| Crystal | Symmetry | Case | Method | Remark | Nuclear quadrupole coupling constant (NQCC) of gallium-69 [MHz] | ∫(ρ↑ − ρ↓) dV over the atom's Voronoi cell [electrons] |
|---|---|---|---|---|---|---|
| wurtzite GaN | P63mc | F_i-V_Ga, charge +1, spin 3/2, about C3v symmetry, nucleus: Ga with 4 N at 1.92 to 1.94 Å, 1.92 Å from the atom with the most spin, mean of 6 alike | r2SCAN on HSE06 geometries | a state with opposed spins is lower; the ground state is unsure | 9.35 | -0.007 |